Within DD-PBE0 on HSE06 geometries, a S dopant on an O site in alpha-quartz germanium dioxide (charge +1, spin 1/2, about C1 symmetry, nucleus: S with 2 Ge at 2.26 to 2.28 Å, part of the defect and with the most spin) (remark: a lower, rearranged state exists) is found to have a quadrupole coupling eQVzz/h of ³³S of -29.8 MHz and a net spin on the atom (in its Voronoi cell) of 0.860 electrons.
Within DFT-HSE06, the S-H pair (S_{N}–H_{i}) in boron nitride (F-43m, No. 216) (charge +1, spin 1/2, about Cs symmetry, nucleus: S with 4 B at 1.72 to 1.80 Å, part of the defect, 1.72 Å from the atom with the most spin) (remark: this charge is never the stable one) is found to have a quadrupole coupling eQVzz/h of ³³S of -3.40 MHz, a field-gradient asymmetry η of 0.04, a net spin on the atom (in its Voronoi cell) of 0.035 electrons, a net s spin on the atom (in its PAW sphere) of -0.003 electrons, a net p spin on the atom (in its PAW sphere) of -0.015 electrons and a net d spin on the atom (in its PAW sphere) of 0.044 electrons.